Calculated properties

tetragonal TaPd (P4/nmm) ((001)-plane biaxial strain: +3%) was studied in vdW-DF3-opt1, where its lowest optical-branch frequency at the BZ center (negative for an imaginary mode) equals 122.5 cm⁻¹.

Na2Pd3O4 (Immm) (+2% uniaxial strain along [001], other dimensions held) was studied in r2SCAN meta-GGA, where its lowest optical-branch frequency at the BZ center (negative for an imaginary mode) equals 73.84 cm⁻¹.

hexagonal BaCdOSe (P63mc) was studied in SevenNet-0 (machine-learned potential), where its lowest optical-branch frequency at the BZ center (negative for an imaginary mode) equals 35.35 cm⁻¹.

Within DFT (PBEsol), RbKTl2Ag4Te4 (C2/m) is found to have a lowest optical-branch frequency at the BZ center (negative for an imaginary mode) of 26.74 cm⁻¹.

orthorhombic BaSrPt2Ge6 (Amm2) (-0.5% uniaxial strain parallel to [001]) was studied in PET-MAD-S 1.6 (machine-learned potential), where its lowest optical-branch frequency at the BZ center (negative for an imaginary mode) equals 65.79 cm⁻¹.

Within DFT (PBEsol), orthorhombic BaSrLa2Au8 (Immm) is found to have a lowest optical-branch frequency at the BZ center (negative for an imaginary mode) of 30.11 cm⁻¹.

Within DFT (PBEsol), orthorhombic Pt2CuLi (Pmmm) is found to have a lowest optical-branch frequency at the BZ center (negative for an imaginary mode) of 55.68 cm⁻¹, a λ of 0.385 and an electron mean free path at room temperature of 7.888 nm.

BiAsO4 (I41/a) was studied in MACE-MPA-0 (machine-learned potential), where its lowest optical-branch frequency at the BZ center (negative for an imaginary mode) equals 70.46 cm⁻¹.

AlLa2Y (P4/mmm) (on the lattice of MgLa2Y) was studied in PET-OMAD-S (machine-learned potential) (remark: doubtful: it relaxed to a cell whose proportions differ from the given one's by over 8%), where its lowest optical-branch frequency at the BZ center (negative for an imaginary mode) equals -69.76 cm⁻¹.

Within MACE-MPA-0 (machine-learned potential), W5Ag (Cmmm) (+2% biaxial strain in the (001) plane, other dimensions held) is found to have a lowest optical-branch frequency at the BZ center (negative for an imaginary mode) of 58.12 cm⁻¹.

Within DFT (PBEsol), orthorhombic Rb2SnBrI3 (Immm) (constrained to the Cs2SnBrI3 lattice) is found to have a lowest optical-branch frequency at the BZ center (negative for an imaginary mode) of -25.31 cm⁻¹.

Within r2SCAN meta-GGA, tetragonal GePtO4 (I41md) is found to have a lowest optical-branch frequency at the BZ center (negative for an imaginary mode) of 71.22 cm⁻¹.

tetragonal ScZr2Al (P4/mmm) was studied in HSE12, where its lowest optical-branch frequency at the BZ center (negative for an imaginary mode) equals 95.97 cm⁻¹.

Within r²SCAN+D3(BJ), CaSc2SnO6 (R3) (on the lattice of CaY2SnO6) is found to have a lowest optical-branch frequency at the BZ center (negative for an imaginary mode) of 137.7 cm⁻¹, an average high-frequency dielectric constant of 4.112, a n_∞ (orientational average) of 2.028 and a refractive index difference n_e − n_o of -0.085.

hexagonal Ti4C2PS (P-6m2) was studied in DFT (PBEsol), where its lowest optical-branch frequency at the BZ center (negative for an imaginary mode) equals 159.8 cm⁻¹, its basal-plane resistivity due to electron-phonon scattering at room temperature equals 22.01 μΩ cm, its e-ph resistivity at room temperature (I ∥ c) equals 29.99 μΩ cm, its λ equals 0.289 and its electron mean free path at room temperature equals 7.125 nm.

Within r2SCAN meta-GGA, Pb2CuZnO4 (P4/mmm) is found to have a lowest optical-branch frequency at the BZ center (negative for an imaginary mode) of -91.17 cm⁻¹.

rhombohedral RbOsF6 (R-3m) was studied in r2SCAN meta-GGA, where its lowest optical-branch frequency at the BZ center (negative for an imaginary mode) equals -42.97 cm⁻¹.

orthorhombic NbVCu8 (Cmmm) was studied in DFT (PBEsol), where its lowest optical-branch frequency at the BZ center (negative for an imaginary mode) equals 108.6 cm⁻¹.

Within DFT (PBEsol), cubic MnFe2Al (Fm-3m) (remark: not the ground state) is found to have a lowest optical-branch frequency at the BZ center (negative for an imaginary mode) of 247.4 cm⁻¹.

Within r2SCAN meta-GGA, monoclinic Li2BaI4 (C2/m) is found to have a lowest optical-branch frequency at the BZ center (negative for an imaginary mode) of 21.96 cm⁻¹.

Within DFT (PBEsol), Pb2Hg2ZnS5 (I-4m2) is found to have a lowest optical-branch frequency at the BZ center (negative for an imaginary mode) of -39.85 cm⁻¹.

trigonal SrBi2S6 (P-31m) (uniaxial [1-100] strain of +2%, laterally clamped) was studied in r2SCAN meta-GGA, where its lowest optical-branch frequency at the BZ center (negative for an imaginary mode) equals 32.44 cm⁻¹.

orthorhombic SrAgIn (Imm2) was studied in DFT (PBEsol), where its lowest optical-branch frequency at the BZ center (negative for an imaginary mode) equals 64.30 cm⁻¹, its λ equals 0.302 and its electron mean free path at room temperature equals 8.292 nm.

Within r2SCAN meta-GGA, tetragonal ScCoSi (P4/nmm) (constrained to the LuCoSi lattice) is found to have a lowest optical-branch frequency at the BZ center (negative for an imaginary mode) of 166.9 cm⁻¹.